{"formula": "CuVS₃", "sg": "Pnma, #62", "case": "Vac_Cu×", "xc": "DFT-r2SCAN", "vacancy-induced change in total magnetic moment [Bohr magnetons]": 0.00}
{"formula": "PbAs₂O₆", "sg": "P3̄1m, #162", "case": "V_O×", "xc": "DFT-r2SCAN", "vacancy-induced change in total magnetic moment [Bohr magnetons]": 0.00}